Task: estimate the DD-PBE0 + transition-state theory with r2SCAN prefactors result for O-site vacancy in 1:1 Ga:Zn amorphous oxide (cation atomic ratio) (162-atom sample no. 7) (remark: a learned potential made the glass; not checked against measurements).
Answer: log10 D_eff [cm²/s] (T = 100 °C, EF = CBM, trapping at q = 0) -42.5, log10 D_eff [cm²/s] (T = 200 °C, EF = CBM, trapping at q = 0) -33.6, log10 D_eff [cm²/s] (T = 300 °C, EF = CBM, trapping at q = 0) -27.8 and log10 D_eff [cm²/s] (T = 400 °C, EF = CBM, trapping at q = 0) -23.7

Task: estimate the DFT (LDA) result for Zn-Hf co-doped wurtzite AlN with 8.33% Zn and 8.33% Hf on the cation sites ((0001) film at 0% biaxial strain, one quasi-random Al40Zn4Hf4N48 cell) (remark: not checked against measurements).
Answer: longitudinal sound velocity v33^D 8.85 km s⁻¹

Task: estimate the TASK on r2SCAN+rVV10 geometries result for ferroelectric t-BaTiO3(001) (P4mm) between (001)-oriented rhodium plates with no voltage across them (17 cation planes thick, ending in TiO2, fcc Rh strained to fit the film, abrupt single-domain model) (remark: the same calculation in r2SCAN+rVV10 missed its lab check; carriers spilled into the film in r2SCAN+rVV10, so barriers and fields reflect a pinned band edge, not the interface; includes any change in the interface's bonding).
Answer: ΔΦB for electrons (P away from electrode − P toward electrode) 0.78 eV

Task: estimate the r2SCAN+rVV10//rev-vdW-DF2 result for AlFI* → AlF* + I* on Al/Rh-terminated RhAl(110) (remark: the same calculation in rev-vdW-DF2 missed its lab check; a pose with a barely broken bond is lower; DFT didn't follow the whole path; the top lies below the separated reactants or products).
Answer: ETS − EIS, with the adsorbed reactant as initial state -0.01 eV

Q: What does ωB97M-V/SMD//B3LYP-D4 give for Ge-Si bond breaking by HF(aq) in SiGe modeled as a GeH3-SiH3 cluster (3 further explicit waters, etchant at 1 mol/L, direct path with no adduct) (remark: this method missed its lab check)?
A: The relative Gibbs energy of the pre-reactive complex (25 °C, separated reactants as zero) is 26.4 kJ/mol, the ΔGTS vs. isolated reactants (Ge–F formation + Ge–Si scission + H transfer, T = 25 °C) is 169.6 kJ/mol and the ΔG of the product complex vs. separated reactants (25 °C) is 10.7 kJ/mol.

Q: What does rev-vdW-DF2 give for the reaction Nb(N(CH3)2)5(g) + 2 SiH3N(CH3)2(g) → NbSi2(s) + 7 CH3NCH2(g) + 13/2 H2(g) (remark: this method missed its lab check, putting depositions too far uphill)?
A: The ΔE_elec of reaction is 7.50 eV, the Gibbs free energy change at 200 °C for gaseous reactants and products each at 1 bar is -0.82 eV, the Gibbs free energy change at 300 °C for gaseous reactants and products each at 1 bar is -2.28 eV and the Gibbs free energy change at 400 °C for gaseous reactants and products each at 1 bar is -3.74 eV.

Task: estimate the r2SCAN on r2SCAN+rVV10 geometries result for the reaction Si-H + NH3 → Si-NH2 + H2 of one molecule with one Si-H bond in amorphous SiC:H with a hydrogen content of 42 at.% (simulation cell Si40C44H60) (at one 1.5 Å bond picked for a low transition state, with the attacked Si bonded to 1 H and 3 C, and the leaving H to 1 Si) (remark: the same calculation in r2SCAN+rVV10 missed its lab check on reaction energies; the glass is a bond-switching model).
Answer: E(reacted glass) + E(gas-phase by-product) − E(pristine glass) − E(gas-phase reactant) -0.24 eV

Q: What does ωB97M-V//r2SCAN+rVV10 give for the reaction NH2* + imidazole → N2C3H3* + NH3 on amorphous Si3N4 with 4.3 NH2 and 4.3 NH per nm² (1.16 nm² cell) (remark: r2SCAN+rVV10 missed its lab check on barriers; its edge-sharing tetrahedra may be unusually reactive; one patch of a glass that a learned potential made; other bonds change too; the slab has a lower form)?
A: The activation energy Ea referenced to the adsorbed state is 1.64 eV and the transition-state energy relative to the separated reactants is 0.68 eV.

Q: What does rev-vdW-DF2 give for the reaction Mo((CH3)3CN)2Cl2* + Al* → Mo((CH3)3CN)2Cl* + AlCl* on Mo(110) (remark: this method missed its lab check; the barrier may be far too high, as the path may not begin at the reactant's lowest pose; an earlier saddle may be higher)?
A: The energy barrier measured from the isolated adsorbed reactants is 0.55 eV.

Q: What does binary-encounter-Bethe (BEB) theory on Hartree-Fock orbitals with an ωB97M-V threshold give for gaseous Al(O2CH) (name: (formato)aluminium) (remark: not checked against measurements)?
A: The total electron-impact ionization cross section at 70 eV is 7.30 Å², the total electron-impact ionization cross section at 100 eV is 7.15 Å², the total electron-impact ionization cross section at 200 eV is 5.79 Å², the total electron-impact ionization cross section at 500 eV is 3.48 Å² and the total electron-impact ionization cross section at 1000 eV is 2.13 Å².

Q: What does r2SCAN on r2SCAN+rVV10 geometries give for a C atom (in C4H13N2Si; bonded to 3 H and N; C-N 1.45 Å) of reacted SiH(NMe2)3 (split into C4H13N2Si (on Si) and C2H6N (on Si)) on bare Si(100), with buckled dimers (p(2×2)) (coverage 0.85 per nm²) (remark: other products may be lower)?
A: The ground-state QTAIM charge of C is 0.34 e, the final-state partial charge on C from Bader analysis, including the charge of the core hole is -0.76 e and the screening electrons gained by the adsorbate with the core hole (Bader count, which overstates charge transfer) is 0.25.

Task: estimate the r2SCAN+rVV10 result for the reaction triazole → C2H2N3* + H* (by N-H scission, on the surface's metal atoms; triazole = 1,2,4-triazole) on TiN (100), bare (1.16 nm² cell).
Answer: qB(reacting N, TS) from Bader charge analysis -0.83 e and qB(reacting H, TS) from Bader charge analysis 0.04 e

Q: What does HSE06 on r2SCAN+rVV10 geometries give for (Al, F)-codoped Pbcn HfO2 with 3.12% of the cations replaced by Al and 1.56% of the anions by F (stress-free, one quasi-random Hf31AlO63F cell) (remark: not checked against measurements)?
A: The highest occupied level relative to that of the polar Pca2_1 phase, aligned at the anions is -0.31 eV and the CBM relative to the polar Pca21 phase's CBM, anion-aligned is -0.02 eV.

Task: estimate the DFT (PBEsol) result for interstitial H in a stack of monoclinic HfO2(010) between Mo(110) electrodes (1.2 Å from the electrode's outer plane at interface 1, 9.4×10¹³ per cm²) (remark: one site in one model; only its sign was checked against measurements).
Answer: change in the barrier to electrons at the gate electrode (positive when the effective work function goes up) 0.00 eV

Q: What does CCSD(T)//ωB97X-D3(BJ) give for the RhI2 + I⁺ + 2e⁻ channel in the electron ionization of gas-phase RhI3 (remark: not checked against measurements; some of this molecule's thresholds have a large triples correction; includes a large, rough spin-orbit shift; a ground state's spin is unsure)?
A: The thermodynamic energy threshold E_thr at 0 K is 12.00 eV.

Q: What does r2SCAN+rVV10 give for a Ta atom (bonded to 4 N) of gaseous (tert-butylimido)tris(diethylamido)tantalum (Ta(NtBu)(NEt2)3) (isolated molecule)?
A: The min. Ta-N bond distance is 1.78 Å and the longest Ta-N bond distance is 2.01 Å.

Task: estimate the DFT (r2SCAN) result for substitutional cobalt on the boron site in NbB2 (niobium diboride) (space group P6/mmm, No. 191).
Answer: Co Bader charge -0.83 e, Co magnetic moment 0.0 μ_B, relaxation volume 6.4 Å3 and closest Co-B contact 1.89 Å

Q: What does HSE06 on r2SCAN geometries give for an O atom (bonded to 2 In and 1 Ga; 2.07 Å from the defect) at an O vacancy (charge +2; the missing O was bonded to 2 In and 1 Ga; nearest metals In at 1.9 Å, In at 2.5 Å, Ga at 2.7 Å, Ga at 3.4 Å and In at 3.8 Å) in amorphous InGaZnO4 with a low mass density of 4.75 g cm⁻³ (remark: such values missed their lab check; a learned potential made the glass)?
A: The ¹⁷O quadrupole coupling constant (C_Q) is 6.99 MHz.

Q: What does r2SCAN+rVV10 give for vacancy-compensated Ga-doped ZrO2 (monoclinic, P21/c) with 6.25% Ga on cation sites and 1.56% vacancies on O sites (stress-free, one quasi-random Zr30Ga2O63 cell)?
A: The density ρ is 5.767 g/cc and the effective polar phonon frequency is 346 cm⁻¹.

Task: estimate the PBEsol ΔSCF on r2SCAN+rVV10 geometries result for a surface O atom (bonded to 2 Ru, and to Si of the adsorbate; 0.6 Å above the adsorbate-free surface's top heavy atom) beside reacted Si(nPr)Cl3 (split into C3H7ClSi (on O and Ru) and 2 × Cl (on Ru)) on Ru(0001), with a quarter layer of O in hcp hollows (2×2) (coverage 0.99 per nm²) (remark: its lab check passed, but had no case like this; other products may be lower).
Answer: O 1s binding energy (referenced to the Fermi level, calibrated to one measured line) 530.19 eV

Task: estimate the HSE06 on r2SCAN geometries result for 4H-SiC:Sb (P63mc, [Sb] = 3.0×10²¹ cm⁻³, 6.25% of Si sites) (periodic array of neutral dopants, site beside 4 C (quasi-cubic), at the undoped r2SCAN lattice, site symmetry 3m, no spin-orbit coupling) (remark: not checked against measurements; another form is close in energy, and other methods may prefer it).
Answer: electron Fermi energy (EF − Ec) from the unperturbed host band structure at the same carrier concentration 0.547 eV and density of states at the Fermi energy for a rigid-band model of the pristine host with equal electron density 1.1e+22 per eV per cm³

Task: estimate the r2SCAN-D4/SMD//B3LYP-D4 with no outer waters result for the reaction of [CrO3(OH)]⁻ with HF in water to give [CrO3F]⁻ and H2O (remark: not checked against measurements, and ωB97M-V/SMD's mean absolute error on binding constants is 8.1 log units).
Answer: log10 equilibrium constant (25 °C) 5.6

Q: What does r2SCAN+rVV10//rev-vdW-DF2 give for the reaction HCOOH* → HCOO* + H* on Rh(111) precovered with 1.9 (Cp) per nm² (1.57 nm² cell) (remark: the same calculation in rev-vdW-DF2 missed its lab check on clean surfaces' barriers; any barrier to entering the layer is left out; the slab's lower magnetic state isn't used)?
A: The ETS − E(gas-phase reactant) is -0.64 eV.

Q: What does scalar-relativistic ωB97M-V give for a pair of neutral F and Cl atoms in vacuum (lowest electronic state found, head-on collision, by centre-of-mass energy) (remark: not checked against measurements)?
A: The closest-approach distance at 1 eV is 1.272 Å, the closest-approach distance at 3 eV is 1.216 Å, the closest-approach distance at 10 eV is 1.098 Å, the closest-approach distance at 30 eV is 0.944 Å, the closest-approach distance at 100 eV is 0.749 Å and the closest-approach distance at 300 eV is 0.563 Å.

Q: What does transition-state theory with Eckart tunneling on r2SCAN-D4//ωB97X-D3(BJ) give for the silylation channel of the gas-phase SiH2I2 + Si2H6 reaction leading to SiH3SiH2I + SiH3I (remark: not checked against measurements)?
A: The log₁₀ of the second-order rate constant (cm³ molecule⁻¹ s⁻¹) in the infinite-pressure limit at 100 °C is -43.2, the log₁₀ of the second-order rate constant (cm³ molecule⁻¹ s⁻¹) in the infinite-pressure limit at 200 °C is -37.1, the log₁₀ of the second-order rate constant (cm³ molecule⁻¹ s⁻¹) in the infinite-pressure limit at 300 °C is -33.1 and the log₁₀ of the second-order rate constant (cm³ molecule⁻¹ s⁻¹) in the infinite-pressure limit at 400 °C is -30.3.

Task: estimate the hybrid DFT (HSE06) result for Y,Sc-codoped polar orthorhombic (Pca2_1) Hf0.5Zr0.5O2 with Y on 6.25% and Sc on 6.25% of the cation sites and compensating vacancies on 3.12% of the O sites (stress-free, one quasi-random Hf14Zr14Y2Sc2O62 cell, single domain, axis 1 the long one and 3 along the polarization as counted from fluorite) (remark: not checked against measurements; the polar phase is strongly distorted).
Answer: piezoelectric coefficient d31 18.9 pm/V, piezoelectric coefficient d32 -9.3 pm/V, piezoelectric coefficient d15 4.6 pm/V and piezoelectric coefficient d24 12.3 pm/V

Task: estimate the HISS result for N on O's site in amorphous In-Ga-Zn oxide (In:Ga:Zn = 1:1:2) (at an O site originally bonded to In at 2.04 Å, Zn at 2.07 Å, Zn at 2.10 Å, In at 2.17 Å) (remark: a learned potential made the glass; not checked against measurements, and a related check on crystals missed; one site in one model).
Answer: (1+/1-) charge transition level below the CBM 1.33 eV and (1+/1-) charge transition level above the VBM 2.09 eV

Task: estimate the r2SCAN-D4//ωB97X-D3(BJ) result for gaseous AuI2⁺ (triplet, cation of: gold diiodide) (remark: the singlet is spin-contaminated, so the true gap is probably about twice this; a ground state's spin is unsure).
Answer: singlet–triplet electronic energy gap (ES − ET) 0.16 eV

Task: estimate the RPBE-D3(0) on r2SCAN+rVV10 geometries result for one He atom on free-standing monolayer 1H-WS2 with one S vacancy in the upper face (remark: r2SCAN+rVV10 missed its lab check on the few such cases measured; partly strain, at r2SCAN+rVV10's lattice constant).
Answer: potential energy at the permeation saddle point relative to infinite gas–sheet separation 5.86 eV and barrier to pass through the sheet from its physisorption well on the upper side 5.90 eV

Q: What does harmonic transition-state theory on RPBE//rev-vdW-DF2 give for the reaction AlCpCl2* → AlCpCl* + Cl* on Al-terminated θ-CuAl2(001) (remark: the saddle has no imaginary mode on a rigid slab)?
A: The log10 k_fwd (s⁻¹) at 200 °C is 2.1, the log10 k_fwd (s⁻¹) at 300 °C is 3.5, the log10 k_fwd (s⁻¹) at 400 °C is 4.5, the log10 of the site-normalized backward rate constant in s⁻¹ at unit coverages, 300 °C is 3.0 and the reactive sticking coefficient at 300 °C (log10) is -6.7.

Q: What does DFT (r2SCAN) give for an undercoordinated Si site (one dangling bond, back bonds to Ge, O and Si) with additional hydrogen near the interface of HfO2/SiO2 on (001)-oriented Si0.5Ge0.5 pseudomorphically strained to Si (0.6 Å into the Si0.5Ge0.5 from interface 1, the upper (001) face of Si0.5Ge0.5 against SiO2) (remark: one site in one model; this method missed its lab check)?
A: The relaxed Si-H bond length, charge 0 is 1.479 Å, the harmonic Si-H bond-stretching frequency, q = 0 is 2227 cm⁻¹, the anharmonically corrected Si-H stretching frequency, q = 0 is 2157 cm⁻¹, the harmonic Si-D stretch wavenumber at charge state 0 is 1603 cm⁻¹ and the anharmonic ν(Si-D), q = 0 is 1566 cm⁻¹.

Q: What does rev-vdW-DF2 give for SiHCl* → SiCl* + H* on Ni/Si-terminated NiSi(111) (remark: the saddle is mainly another motion than the bond's breaking)?
A: The stretched Si-H bond length in the TS geometry (bond breaking) is 1.50 Å, the magnitude of the imaginary frequency at the transition state in the rigid-slab approximation is 33 cm⁻¹, the total net Bader charge of the adsorbed species in the TS geometry is -0.06 e and the E_ZPE(TS) − E_ZPE(IS) is -0.02 eV.